D019 Fe3Ge in P63/mmc, Cu substituting for Ge, 1 in 6
functional: HSE03
density of states within about 0.4 eV of the Fermi level: 0.383 states/eV per atom
spin polarisation near the Fermi level: -41.47 %
net spin moment of the cell: 53.35 μB
largest spin moment on one atom: 3.123 μB

TiNiSi-type AlPdY, (0 0 1) surface, 3.8 Å slab
functional: HSE06
remark: doubtful: it includes the strain energy of another functional's geometry
surface energy: 1.3 J/m²

Ga2CuAsSe2 in I-4m2, #119
functional: AM05
theoretical gap between filled and empty levels: 0.000 eV

Y2Pd6P3 in P31m
functional: r2SCAN-L
density of states within about 0.4 eV of the Fermi level: 0.440 states/eV per atom

scandium telluride (ScTe3), neutral scandium vacancy in a sheet, 32-atom supercell, Sc-rich conditions
functional: MACE-MPA-0 (machine-learned potential)
defect formation energy: 3.6 eV

Ti2ZnSn in P4/mmm, neutral Zn vacancy, 32-atom cell, from the pure elements
functional: PET-MAD-S 1.6 (machine-learned potential)
defect formation energy: 1.7 eV

potassium sodium zinc selenide (KNaZnSe2), (001)-oriented film, slab thickness of about 8 Å, indexed in the ordered cell, Se atoms nearest the surface replaced with S
functional: HSE06
theoretical smallest direct gap: 3.074 eV

Fe4Pt3Pd2 in C2/m
functional: r2SCAN
density of states within about 0.2 eV of the Fermi level: 0.646 states/eV per atom
spin polarisation near the Fermi level: -63.45 %
largest spin moment on one atom: 3.338 μB

K3NbO2S2 in Fmm2, (110) surface, 10.3 Å film
functional: HSE06
surface energy: 0.3 J/m²

intermetallic ScHf2Zn9, (100)-oriented film, slab thickness of about 8 Å, indexed in the ordered cell, Zn atoms nearest the surface replaced with Ga
functional: HSE06
density of states within about 0.2 eV of the Fermi level: 0.576 states/eV per atom

SnGe2Si9 in Cm, #8, lead incorporated on the tin sublattice, 1/4 substitution
functional: WC
remark: doubtful: it includes the strain energy of another functional's geometry
substitution energy: 0.8 eV

palladium silver phosphide (Pd5AgP) in P4/mmm, #123, indium incorporated on the silver sublattice, 1/4 substitution
functional: PET-OMat-S (machine-learned potential)
substitution energy: -1.8 eV